Calculated properties

When an unsupported 6-cation-layer HfO2 (101) slab cleaved from the tetragonal P42/nmc phase (indexed on a 3.6 × 3.6 × 5.2 Å cell, with 2 H2O taken up on each face, doped with 2 Y for Hf and 1 O vacancy per 45 Å² cell, dopants in the outermost cation layer at the face with the lower vacuum level before doping) is calculated with one-shot HSE06 on r2SCAN+rVV10 orbitals and geometries (remark: not checked against measurements; includes the doped film's leaving its phase; sensitive to the arrangement of H; the k-mesh can miss a band edge), the surface ionization energy, face with the higher undoped-film vacuum level is 7.73 eV, the IE at the face with the lower vacuum level in the undoped film is 4.49 eV, the electron affinity at the face with the higher vacuum level before doping is 4.12 eV, the electron affinity on the side that had the lower vacuum level in the undoped film is 0.89 eV and the calculated bandgap (counting any surface states) is 3.61 eV.

We ran LAK on r2SCAN geometries on an O atom (bonded to 2 In, 1 Ga and 1 Zn at 1.84 to 2.52 Å) in a-In–Ga–Zn–O with cation ratio In:Ga:Zn = 4:1:1 (defect-free, quenched sample 5) (remark: such values missed their lab check; a learned potential made the glass) and found that its ¹⁷O quadrupolar coupling constant C_Q is -3.04 MHz.

When Ge–O scission by HF2⁻(aq) in the Ge(OH)3-OSiH3 cluster representing the oxide of SiGe (4 further explicit waters, etchant at 1 mol/L, associative path) is calculated with LC-ωPBE-D3(BJ)/SMD//B3LYP-D4 (remark: this method missed its lab check), the Gibbs free energy of the reactant complex relative to the separated reactants at 25 °C is 12.2 kJ/mol, the Gibbs free energy of the first transition state (Ge-F bond formation) relative to the separated reactants at 25 °C is 32.5 kJ/mol, the ΔG of the adduct intermediate with respect to the separate reactants at 25 °C is 14.1 kJ/mol, the G(TS2) − G(separated reactants) for Ge–O bond breaking with H transfer at 25 °C is 43.0 kJ/mol and the Gibbs free energy of the product complex relative to the separated reactants at 25 °C is 0.6 kJ/mol.

When a 2-atom Au nanocluster on W(110) with O occupying threefold hollows in a (2×1) superstructure at 50% of a monolayer is calculated with r2SCAN+rVV10 (remark: this method missed its lab check; reactions weren't searched for, so a lower one may exist), the energy difference E(surface bonds broken) − E(lowest intact form) is 0.13 eV.

We ran PBE0-D3(BJ)/SMD//B3LYP-D4 on aqueous H3PO4 attack breaking the Si-O bond of Si(CH2OH)(OH)2-OSiH3 (cluster model of a low-k dielectric film or a silane monolayer) (3 further explicit waters, etchant at 1 mol/L, associative path) (remark: this method missed its lab check; the change with temperature is unreliable) and found that its log10 of the reaction rate per bond in 1/s from the Eyring equation at 80 °C with 1 M etchant is 2.2 and its log10 of the reaction rate per bond in 1/s from the Eyring equation at 160 °C with 1 M etchant is 2.0.

When Bi on Al's site in GaAl3P4 (P-43m) (an ordered alloy) is calculated with r2SCAN with HSE06 band edges (remark: spin-orbit coupling matters here, and is left out), the charge-state transition level (2+/1+) referenced to the VBM is 0.67 eV, the charge-state transition level (2+/1+) under the CBM is 1.63 eV, the charge-state transition level (1+/0) referenced to the VBM is 1.30 eV and the charge-state transition level (1+/0) under the CBM is 1.00 eV.

We ran LAK on r2SCAN geometries on a Zn atom (bonded to 4 O at 1.96 to 2.13 Å) in a-In–Ga–Zn–O with cation ratio In:Ga:Zn = 1:2:1 (defect-free, quenched sample 8) (remark: such values missed their lab check; a learned potential made the glass) and found that its ⁶⁷Zn NQCC (C_Q) is 41.2 MHz.

When the transition state for diffusion of O into the Cu(111) surface (the most weakly bound atom of an adsorbed layer of 5.9 O atoms/nm² (3 per cell), with the others left on the surface, between its most stable site on the surface and that up to 2.15 Å deep) is calculated with rev-vdW-DF2 (remark: rough, as the saddle is mainly a motion of other atoms; the saddle leads to a state with another adatom moved), the vibrational wavenumber of O in the frozen host (lower of two modes normal to the path) is 297 cm⁻¹ and the higher of the two O vibrational frequencies perpendicular to the path (host atoms fixed) is 348 cm⁻¹.

We ran HSE06 on N_O near the a-HfO2/a-InGa3Zn2O8 interface (2.3 Å into the amorphous InGa3Zn2O8 from interface 1) (remark: one site in one model; the glass itself may hold the carrier; includes a wider rearrangement of the stack; its depth differs with its charge; this method missed its lab check) and found that its E_t − E_v (+4/+1), a-InGa3Zn2O8 is 2.31 eV and its E_t − E_v (+4/0), a-InGa3Zn2O8 is 2.31 eV.

We ran a mean-field microkinetic model on r2SCAN+rVV10//rev-vdW-DF2 (worse than guessing on published processes) on thermal ALD of IrAl on Al/Ir-terminated IrAl(110) from Ir(C2H4)2Cp, then Al(CH3CH(CH2)CH3)3 (doses: 10 Pa for 2 s then 100 Pa for 10 s, with 5 s purges) (remark: this model missed its lab check; the model has no sink for the precursor's carbon, so any that stays limits growth; no growth of IrAl, with solid C favoured; that may be false, as this functional puts deposition too far uphill) and found that its net Al deposition per ALD cycle at 400 °C is 0.040 atoms/nm² and its net Ir deposition per ALD cycle at 400 °C is 0.00 atoms/nm².

When a free-standing 0.37 nm thick (101) film of CuAl2 (I4/mcm) (6 atomic layers, both faces Al-terminated and cut 0.34 Å above the next Cu layer, 300 K, current along [010]) is calculated with r2SCAN (remark: not checked against measurements), the width-normalised ballistic conductance for a chemical potential shift of +0.2 eV is 3.71 G₀/nm.

We ran rev-vdW-DF2 on HI adsorbed on the I-precovered (6.4 nm⁻²), Si-terminated (112) surface of tetragonal WSi2 (1.24 nm² cell) (remark: this method missed its lab check on clean surfaces; the surface itself rearranges; an adsorbed state may be short-lived) and found that its ΔE_ads relative to the clean surface (positive = weaker adsorption) is 0.06 eV.

We ran r2SCAN-D4//ωB97X-D3(BJ) on the reactant complex of the gas-phase oxidative addition IrCp + HI → IrHCpI (triplet) (remark: not checked against measurements; strong spin-orbit coupling is left out) and found that its enthalpy change from the free reactants at 298 K is -130.8 kJ/mol.

When the etch step *Co + *F → CoF(g) (the Co is an adatom, and takes F from the terrace) on Co(0001) with 1.2 F per nm² on its terrace (0.84 nm² cell) is calculated with r2SCAN+rVV10 (remark: the open-shell product is less sure), the zero-point energy correction to the reaction energy, products separated is -0.04 eV.

When AlEt3 adsorbed on bare In0.5Ga0.5As(110) (coverage 0.69 per nm², intact) is calculated with r2SCAN+rVV10 (remark: this method missed its lab check; the alloy is an ordered stand-in; counts from the monomer, though the vapour can be largely dimers), the adsorption energy, negative when adsorption is favourable is -1.60 eV.

When the reaction [Cr(C2O4)(H2O)4]⁺ + C2O4²⁻ ⇌ [Cr(C2O4)2(H2O)2]⁻ + 2 H2O in aqueous solution (ligand, in any protonation state: oxalate) is calculated with r2SCAN-D4/SMD//B3LYP-D4 with 12 explicit outer waters (remark: the same calculation in ωB97M-V/SMD missed its lab check; the method's mean absolute error on like measurements is 2.9 log units), the log10 of the complex formation constant at 25 °C is 11.5.

When a surface O atom (bonded to Si, and to Si of the adsorbate; 0.1 Å above the adsorbate-free surface's top heavy atom) beside the adsorbed product of the step O-SiMe2(NMe2)* + O3 → O-SiMe(NMe2)(OOOMe)* (earlier: SiMe2(NMe2)2 binds at O-H and loses NMe2 as HNMe2) on (101)-oriented α-cristobalite SiO2 with a single-silanol surface concentration of 4.9 × 10¹⁴ cm⁻² (coverage 0.61 per nm²) is calculated with r2SCAN ΔSCF on r2SCAN+rVV10 geometries (remark: its lab check passed, but had no case like this; the product may have lower forms), the E_B(O 1s) (adsorbate-free surface E_vac = 0, calibrated to one experimental line) is 537.76 eV, the E_B(O 1s) − E_B(substrate O 1s) is -0.21 eV, the O 1s BE shift from the substrate line (initial-state part only) is -0.14 eV and the final-state (screening) contribution to the O 1s binding energy shift from the substrate line is -0.07 eV.

We ran HSE06-D3(BJ)//r2SCAN+rVV10 on the reaction O-H* + SiH2(NMe2)2 → O-SiH2(NMe2)* + HNMe2 (first ligand exchange) on hydroxylated α-Al2O3(0001) surface with 15.3 nm⁻² of bridging OH (1.37 nm² cell) (remark: r2SCAN+rVV10 missed its lab check on barriers) and found that its activation energy from the adsorbed state is 0.59 eV, its transition state energy E_TS referenced to the non-interacting reactants is -0.16 eV, its ΔE‡_rev (adsorbed products → TS) is 1.24 eV and its overall activation energy (maximum energy increase from any state to any later state, including desorption) is 0.68 eV.

When interstitial Si in alpha-quartz GeO2 (P3121) is calculated with HSE06 (remark: the guest may have taken a host atom's site; this charge state isn't settled), the distance between Si and its nearest neighbor O in the +3 charge state is 1.57 angstrom.

When the gas-phase addition Mo((CH3)3CN)2Cl2 + SiH4 → MoH(SiH3NC(CH3)3)((CH3)3CN)Cl2 is calculated with ωB97X-D3(BJ), the ΔS_rxn at 298 K and 1 bar is -157.2 J/(mol K) and the ΔZPVE from reactants to products is 11.6 kJ/mol.

When a K_i center in wurtzite BeO is calculated with r2SCAN with HSE06 band edges (remark: a lower state may be missing; the carriers may be the host's own), the zero-phonon transition energy for hole capture by the q = 0 defect is 7.04 eV, the relaxation energy for hole capture in charge state 0 is 2.20 eV, the mean energy of the phonons coupled to hole capture by a centre of charge 0 is 104 meV, the Huang–Rhys factor S (lower bound, hole capture, q = 0) is 21.2, the ΔE_b (classical, nonradiative hole capture, q = 0) is 2.67 eV and the emission linewidth at room temperature for hole capture by the 0 charge state is 1.14 eV.

We ran HSE06 ΔSCF on r2SCAN geometries on the H_i-Sc_Si associate in 4H-SiC (4H polytype, charge 0, on the Si site with 4 C at 1.88 to 1.89 Å, atom: C with 3 Si at 1.83 to 1.84 Å and 1 Sc at 2.11 Å, 2.1 Å from the defect) (remark: such values missed their lab check) and found that its C 1s core-level shift relative to the same site in the perfect crystal is -0.94 eV and its C 1s binding energy minus its site-averaged value in the defect-free lattice is -0.96 eV.

When the gas-phase protolysis HfCl4 + (CH3)3CNH2 → Hf((CH3)3CNH)Cl3 + HCl is calculated with transition-state theory with Eckart tunneling on ωB97M-V//ωB97X-D3(BJ) (remark: this method missed its lab check on rates), the common logarithm of the high-pressure limiting rate coefficient in cm³ molecule⁻¹ s⁻¹ at 100 °C is -22.2, the common logarithm of the high-pressure limiting rate coefficient in cm³ molecule⁻¹ s⁻¹ at 200 °C is -20.6, the common logarithm of the high-pressure limiting rate coefficient in cm³ molecule⁻¹ s⁻¹ at 300 °C is -19.5 and the common logarithm of the high-pressure limiting rate coefficient in cm³ molecule⁻¹ s⁻¹ at 400 °C is -18.8.

When the Ti_Mg-Sc_Mg associate in rock-salt MgO (charge +1, spin 1, about C2v symmetry, nucleus: Ti with 6 O at 2.13 to 2.16 Å, part of the defect and with the most spin) is calculated with DD-PBE0 on HSE06 geometries (remark: not checked against measurements), the ⁴⁷Ti QCC is -34.4 MHz.

We ran HSE06 on a Gd_Mo center in 2H-MoS2 (remark: not converged with the cell's size; not checked against measurements; 4f levels left out) and found that its charge-state transition level (1-/2-) under the CBM is 0.50 eV.

When a C atom (in C8H19N2Si; bonded to N and 3 C; one of 2 alike) of reacted SiH2(NHtBu)2 (split into C8H19N2Si (on N and Si), H (on Si) and 2 × H (on N)) on bare β-Si3N4 (0001) surface (coverage 0.67 per nm²) is calculated with r2SCAN+rVV10 (remark: the surface is metastable, as it has a lower form; other products may be lower), the carbon–nitrogen bond length is 1.49 angstrom, the carbon–carbon bond length is 1.53 angstrom and the vertical position with respect to the top non-H surface atom prior to adsorption is 2.4 angstrom.

When the reaction Nb-O + H2 → Nb-H + H-O of one molecule with one Nb-O bond in amorphous phase of Nb2O5 (at one 2 Å bond picked as typical, with the attacked Nb bonded to 6 O, and the leaving O to 2 Nb at an angle of 163° to the bond, in the product) is calculated with r2SCAN+rVV10 (remark: a learned potential made the glass; other bonds change too; reducing the cations instead may be far more favourable; the attacked bond doesn't fully break), the Nb–O distance for the scissile bond (attacked to departing atom) is 2.23 angstrom, the interatomic distance from the attacked Nb center to the attacking H of the reacting molecule is 1.90 angstrom, the distance between the molecule's attacking and transferred hydrogen atoms is 3.33 angstrom and the separation between the departing oxygen and the hydrogen being transferred is 0.98 angstrom.

We ran rev-vdW-DF2 on the reaction CCHCH2CCCHCHC* → CCH2CHC* + CCHCHC* on Rh(211) precovered with 5.6 O per nm² (1.07 nm² cell) (remark: not checked against measurements; the surface itself rearranges; the layer rearranges into a higher form than its reference, and a lower one may exist; the search may have missed a lower arrangement of the layer) and found that its ΔE_r (each adsorbed species calculated separately) is -0.08 eV.

We ran HSE06 on r2SCAN geometries on interstitial N at the threading edge (a-type) dislocation in GaN (P63mc) (Burgers vector 1/3⟨11-20⟩, line along [0001], glide plane (1-100), core structure: 5/7 ring, one defect per 10.4 Å of line) (remark: not checked against measurements) and found that its most stable charge state at the dislocation core with the Fermi level 51% of the way up the gap is 1 e and its +1/0 charge-state transition energy at the dislocation core, referenced to the bulk valence band edge is 1.93 eV.

When gaseous GaF3(thf) (name: trifluoro(tetrahydrofuran)gallium) is calculated with G0W0@ωB97X-D3(BJ)//ωB97X-D3(BJ) (remark: not checked against measurements), the IE of occupied level 20, numbered from the top with degenerate levels merged is 33.9 eV and the IE of occupied level 21, numbered from the top with degenerate levels merged is 35.2 eV.

We ran RPBE on a dangling bond on a Ga atom back-bonded to two Sb and one O, near the interface between Al2O3 and GaSb(001) terminated by Ga (0.2 Å into the GaSb from interface 1, the upper cation-terminated (001) face of GaSb against Al2O3, total charge 0, reaction: Ga• + H2O → Ga-OH + H) (remark: one path at one site in one model; more than one step, with one saddle converged; the released atom ends up bonded, not free; not checked against measurements) and found that its relative energy of the transition state (zero: separated neutral dangling bond and H2O gas molecule) is 1.38 eV.

We ran optB88-vdW//rev-vdW-DF2 on the reaction Si3H8* → SiH3SiHSiH3* + H* on Co/Si-terminated CoSi(100) precovered with 1.9 (EtCp) per nm² (1.56 nm² cell) (remark: not checked against measurements; it may split as it lands) and found that its ΔE_r (each adsorbed species calculated separately) is -0.34 eV.